We ran ωB97X-D3(BJ) on gaseous MnCp(CO)2(NH3)⁺ (doublet, cation of: amminedicarbonyl(cyclopentadienyl)manganese) and found that its min. Mn-C distance (centre to ligand) is 1.883 Å, its longest center-to-ligand Mn–C distance is 2.170 Å, its distance between Mn and N is 2.072 Å, its C–Mn–C interatomic angle is 87 deg, its angle at Mn between C and the center of the Cp ring is 122 deg and its C-Mn-N bond angle is 95 deg.